Simulation summary

Li$_2$Ga (space group Cmcm) was studied in r2SCAN meta-GGA, where its magnetic moment equals 0.0 μB/atom.
RuOsB4 (space group P-6m2) was studied in r2SCAN meta-GGA, where its magnetic moment equals 0.0 μB/atom.
Sr$_2$Cu$_7$O$_9$ (space group P4$_2$/mmc) was studied in HSE06 hybrid DFT, where its magnetic moment equals 0.1 μB/atom.
Within r2SCAN meta-GGA, Y3ZrO (space group Pm-3m) is found to have a magnetic moment of 0.0 μB/atom.